Computed values

Si dangling bond (backed by three Si) with added NH2 near the interface of SiO2 on Si0.75Ge0.25(001) strained to Si, d_int = 0.8 Å (in Si0.75Ge0.25, from interface #2)
functional: r2SCAN meta-GGA
remark: one site in one model; shallow levels aren't counted; a lower structure may be missing; its depth differs with its charge
stable charge across the gap of Si0.75Ge0.25: 0.00 e